DFT results

| crystal | symmetry | system | method | remark | average distance between the defect Si and its 4 neighbouring P atoms in a supercell of 64 lattice sites sampled at a single k-point [Å] | total spin magnetic moment [Bohr magnetons] |
|---|---|---|---|---|---|---|
| zinc-blende InP | F-43m | Si on In's site, charge +1, Td symmetry | DFT (r2SCAN) | further local modes may be missing | 2.314 | 0 |